1. Cd₃TeSe₂ in Fdd2, orthorhombic: r2SCAN+rVV10 total magnetic moment per atom 0.00 μB per atom
2. chromium aluminum boride CrAlB in Cmcm, orthorhombic: DFT-r2SCAN total magnetic moment per atom 0.00 μB per atom